Computed values

Compound	Symmetry	System	Functional	Remark	Result
Sr2HfTiO6	P4/mmm	+1.5% biaxial strain in the (001) plane	MACE-MPA-0 (machine-learned potential)	-	energy relative to the unstrained structure 6.404 meV atom⁻¹; average in-plane stress (tensile positive) 5.010 GPa
titanium orthosilicate (TiSiO4)	Cmmm, No. 65	+1.5% biaxial strain in the (010) plane	rigid-ion Morse (force field)	-	energy relative to the unstrained structure 8.282 meV atom⁻¹; average in-plane stress (tensile positive) 9.178 GPa
Rh3Co7	P3m1, No. 156	+2% biaxial strain in the (0001) plane	DFT-PBEsol	doubtful	energy relative to the unstrained structure 14.07 meV atom⁻¹
Ga6N5P	Cm, No. 8	+3% biaxial strain in the (001) plane	MACE-MPA-0 (machine-learned potential)	-	energy relative to the unstrained structure 14.66 meV atom⁻¹; average in-plane stress (tensile positive) 5.735 GPa
niobium dioxide (NbO2)	I41/amd, No. 141	-3% biaxial strain in the (001) plane	PET-OMat-S (machine-learned potential)	-	energy relative to the unstrained structure 49.66 meV atom⁻¹; average in-plane stress (tensile positive) -23.25 GPa
chalcopyrite copper gallium diselenide	I-42d, No. 122	+0.8% biaxial strain in the (001) plane	SevenNet-0 (machine-learned potential)	-	energy relative to the unstrained structure 0.488 meV atom⁻¹; average in-plane stress (tensile positive) 0.431 GPa
2H-SiC	P63mc	-1% biaxial strain in the (0001) plane	DFT-PBE	-	energy relative to the unstrained structure 3.972 meV atom⁻¹; average in-plane stress (tensile positive) -6.108 GPa
Sr2TiNbO6	P4/mmm	-3% biaxial strain in the (001) plane	MACE-MPA-0 (machine-learned potential)	-	energy relative to the unstrained structure 28.84 meV atom⁻¹; average in-plane stress (tensile positive) -12.80 GPa
ThReB4	Cmmm, No. 65	+2% biaxial strain in the (001) plane	MACE-MPA-0 (machine-learned potential)	-	energy relative to the unstrained structure 13.87 meV atom⁻¹; average in-plane stress (tensile positive) 9.522 GPa
niobium arsenide (NbAs)	I41md, No. 109	+3% uniaxial strain along [100]	PET-OMat-S+D3(BJ) (machine-learned potential)	-	energy relative to the unstrained structure 8.256 meV atom⁻¹; tension-positive uniaxial stress 5.209 GPa
Pt4SSe4Te3	Pm	+3.6% shear strain between [010] and [001]	r²SCAN+D3(BJ)	-	energy relative to the unstrained structure 2.671 meV atom⁻¹; σ_shear 1.084 GPa
Li2TaNbO6	C2	+1% uniaxial strain along [001], other dimensions held	DFT-PBEsol	-	energy relative to the unstrained structure 0.192 meV atom⁻¹; tension-positive uniaxial stress 1.021 GPa
ScGaAlN3	P3m1, No. 156	+3.6% shear strain between [1-100] and [11-20]	PET-OMAD-S (machine-learned potential)	-	energy relative to the unstrained structure 6.361 meV atom⁻¹; σ_shear 5.877 GPa
ordered Cd0.25Hg0.5Zn0.25Te	Pmm2, No. 25	+1.2% uniaxial strain along [001]	DFT-r2SCAN	-	energy relative to the unstrained structure 0.441 meV atom⁻¹; tension-positive uniaxial stress 0.332 GPa
BaSrScNbO6	P4/nmm, No. 129	-2.4% uniaxial strain along [110]	DFT-PBE	-	energy relative to the unstrained structure 7.293 meV atom⁻¹; tension-positive uniaxial stress -6.978 GPa
α-aluminum fluoride	-	+0.75% shear strain between [1-100] and [11-20]	PET-MAD-S 1.6 (machine-learned potential)	-	energy relative to the unstrained structure 0.153 meV atom⁻¹; σ_shear 0.605 GPa